Compound	Symmetry	Functional	Result	experimental value
monoclinic ZnV2O4	Cm, no. 8	r²SCAN+U	energy above hull (E_hull) 73 meV atom⁻¹; density 5.12 g/cm^3	ZnV2O4 (Fd-3m): density = 5100 kg/m³
cubic VCrMnAl	F-43m, no. 216	r²SCAN	rigidity modulus 116 GPa; modulus of elasticity 269 GPa; Poisson's ratio σ 0.16; density 5.86 g/cm^3; bulk modulus of elasticity 132 GPa; universal anisotropy 0.13	-
triclinic EuBO3	-	r²SCAN	mean atoms-in-molecules (AIM) basin volume for Eu 14.8 Å³; mean atoms-in-molecules (AIM) basin volume for B 1.5 Å³; mean atoms-in-molecules (AIM) basin volume for O 14.3 Å³	-
hexagonal Sc2AsTe	P63/mmc, no. 194	r²SCAN	Te 5s orbital occupancy per atom 1.7; band center ε_5s − E_F of occupied Te states -12.28 eV; Te 5p orbital occupancy per atom 4.7; band center ε_5p − E_F of occupied Te states -3.91 eV	-
VFe6Al5	P2/m	r²SCAN	elastic modulus c46 12.6 GPa	-
Ba6Mg5In	Immm	r²SCAN	average QTAIM charge of Ba 0.94 e; average QTAIM charge of Mg -0.82 e; average QTAIM charge of In -1.56 e	-
monoclinic CsS2O4	P21/c, no. 14	r²SCAN shifted to the HSE06 gap	long-wavelength refractive index 1.66; high-frequency dielectric constant 2.75; optical constant n at 589 nm 1.68; long-wavelength birefringence 0.078; birefringence at 589 nm 0.091; Abbe number (ν_d) 34	-
tetragonal Ni15ZnGe4	P4/mmm, no. 123	r²SCAN	first-neighbor distance r(Ni–Ge) 2.47 Å; nearest-neighbour Ni–Ni distance 2.48 Å; first-neighbor distance r(Ni–Zn) 2.50 Å	-
monoclinic C4H2CoN2O5S	P21, no. 4	r²SCAN+rVV10	N 2p orbital occupancy per atom 3.4; occupied N 2p band centre relative to the VBM -5.55 eV; H 1s orbital occupancy per atom 0.4; occupied H 1s band centre relative to the VBM -8.60 eV; S 3p orbital occupancy per atom 2.9; occupied S 3p band centre relative to the VBM -4.88 eV	-
Mg2CoNpO6	R3	r²SCAN+U	unsigned on-site spin magnetic moment (Co, w/ SOC) 2.58 Bohr magnetons; unsigned on-site spin magnetic moment (Np, w/ SOC) 1.03 Bohr magnetons; net spin moment with SOC 3.94 μB per formula unit	-
tetragonal Sc5Pt4In	P4/mmm, no. 123	r²SCAN	imaginary part of the interband dielectric function at 3 eV 6.4; imaginary part of the interband dielectric function at 5 eV 18	-
tetragonal Pt9Sn2Bi	P4/mmm, no. 123	r²SCAN	imaginary part of the interband dielectric function at 0.5 eV 24; imaginary part of the interband dielectric function at 0.75 eV 25; imaginary part of the interband dielectric function at 1 eV 18; imaginary part of the interband dielectric function at 1.25 eV 15; imaginary part of the interband dielectric function at 1.5 eV 24; imaginary part of the interband dielectric function at 2 eV 44	-
tetragonal FrAuH3	I4/mmm, no. 139	r²SCAN	first-neighbor distance r(Au–H) 1.64 Å; first-neighbor distance r(Fr–H) 3.34 Å	-
CsTi2(PO3F)2(PO4)F2	P2/c	r²SCAN	average QTAIM charge of Cs 0.96 e; average QTAIM charge of Ti 2.50 e; average QTAIM charge of P 3.92 e; average QTAIM charge of O -1.47 e; average QTAIM charge of F -0.76 e	-
monoclinic K2Zn3(SeO3)4	C2/c, no. 15	r²SCAN	elastic modulus c46 -3.0 GPa	-
hexagonal Cs2TeF6	P63mc, no. 186	r²SCAN	basal-plane hole effective mass 11 m_e; hole effective mass along [001] 12 m_e	-